Calculated properties

1. rock-salt NaBr in Fm-3m: r²SCAN+rVV10 frequency of the highest phonon mode 214 1/cm, maximum ωLO(Γ) 214 1/cm, average phonon frequency ⟨ω⟩ 118 1/cm, Debye temperature θD from the average phonon frequency 227 K, largest gap in the phonon spectrum 22 1/cm, zero-point energy 22.0 meV per atom [expt.: zone-centre LO phonon = 209 cm⁻¹ (infrared reflectivity oscillator fit), Debye temperature = 225 K (measured at about half the Debye temperature)]
2. Y₂SeS₂ in Immm, holes: HSE06 + spin-orbit coupling thermopower S with 1e+18 carriers/cm³ at 300 K 553 μV/K, thermopower S with 1e+19 carriers/cm³ at 300 K 356 μV/K, thermopower S with 1e+20 carriers/cm³ at 300 K 173 μV/K, thermopower S with 1e+21 carriers/cm³ at 300 K 59 μV/K
3. EuS₂C₂N₂ in C2/c: r²SCAN and HSE06 electronic dielectric constant 3.64, vibrational part of the static dielectric constant 2.86, real part of the refractive index 1.91, refractive index anisotropy (Δn) 0.351, reflectance R (hν < Eg) 0.098, αe 14.4 Å³ per formula unit
4. La2Cu2O5 in P42/m: DFT (r2SCAN) (remark: without LO-TO splitting) ω_max(Γ) 570 1/cm
5. Ni3Ti-type Pt₃Hf: DFT (r2SCAN) Hf RMS displacement per axis at 0 K 0.029 Å, Pt RMS displacement per axis at 0 K 0.028 Å
6. AuPdTi₃ in I4mm: DFT (r2SCAN) formation energy per atom -0.41 eV/atom
7. ordered In₀.₅Ga₀.₅F₃ in R3̄, T = 600 K: DFT (r2SCAN) median free path ℓ of the phonons that carry heat 10 nm, thermal-conductivity-weighted median phonon group velocity 3.0 km s⁻¹, median phonon scattering time for heat-carrying modes 3.2 ps
8. CaB₅O₇F₃ in Cmc2₁: DFT (r2SCAN) largest linear electro-optic coefficient 1.47 pm/V, maximum electro-optic figure of merit n³r 5.61 pm/V, max. EO figure of merit n³r/εr (εr parallel to the field) 0.94 pm/V
9. SrGeWO₆ in P312, T = 300 K: DFT (r2SCAN) force from third-order IFCs as % of that from second-order IFCs at classical thermal displacements 14, percentage of the inverse lifetime of heat-carrying phonons due to four-phonon collisions 6, percent of lattice heat conduction due to interband phonon tunneling 6
10. ordered CuInTe₁.₅S₀.₅ in C2, holes: r²SCAN + spin-orbit coupling (remark: The undoped crystal's own electrons and holes change the coefficient by 10 μV/K or more up to 10¹⁸ per cm³ at 600 K and up to 10¹⁹ at 900 K, and the second set's often at heavier doping and lower temperature too. Those values, of which some even have their sign reversed, hang on the gap, and on giving electrons and holes the same relaxation time. r2SCAN usually makes a gap too narrow. HSE06 gives these bands a gap of 0.85 eV) thermopower S with 1e+18 carriers/cm³ at 900 K -118 μV/K, thermopower S with 1e+19 carriers/cm³ at 900 K 238 μV/K, thermopower S with 1e+20 carriers/cm³ at 900 K 267 μV/K, thermopower S with 1e+21 carriers/cm³ at 900 K 123 μV/K
11. ZnNa₂SiO₄ in Pna2₁: DFT (r2SCAN) rms vibrational amplitude of Si in the a direction at 298 K 0.082 Å, square root of the b-axis mean-square displacement of Si at 298 K 0.080 Å, rms vibrational amplitude of silicon in the c direction at 298 K 0.074 Å, rms vibrational amplitude of O in the a direction at 298 K 0.114 Å, square root of the b-axis mean-square displacement of O at 298 K 0.117 Å, rms vibrational amplitude of oxygen in the c direction at 298 K 0.094 Å
12. Mn₃Na₂Cl₈ in R3̄m: r²SCAN+U rms vibrational amplitude of sodium in the c direction at 298 K 0.152 Å, root mean square atomic displacement (Na, ⊥ c, 298 K) 0.168 Å, rms vibrational amplitude of manganese in the c direction at 298 K 0.142 Å, root mean square atomic displacement (Mn, ⊥ c, 298 K) 0.129 Å, rms vibrational amplitude of chlorine in the c direction at 298 K 0.138 Å, root mean square atomic displacement (Cl, ⊥ c, 298 K) 0.136 Å
13. ScZrMoO6 in P42nm: hybrid DFT (HSE06) electronic dielectric constant 5.06, real part of the refractive index 2.25, refractive index anisotropy (Δn) 0.060, reflectance R (hν < Eg) 0.148, αe 14.9 Å³ per formula unit
14. Ba₃P₁₄ in P2₁/c: DFT (r2SCAN) frequency of the highest phonon mode 466 1/cm, average phonon frequency ⟨ω⟩ 239 1/cm, Debye temperature θD from the average phonon frequency 458 K, largest gap in the phonon spectrum 88 1/cm, zero-point energy 44.4 meV per atom, cv at 298 K 0.436 J/(g K)
15. antifluorite Ir₂P: PBEsol + spin-orbit coupling median phonon energy weighted by contribution to the resistivity at 77 K 14 meV
16. Mn₂CuGeS₄ in I4̄2m, T = 300 K: DFT (r2SCAN) ω at 50% κph accumulation (100 nm grains) 54 1/cm, ω at 90% κph accumulation (100 nm grains) 122 1/cm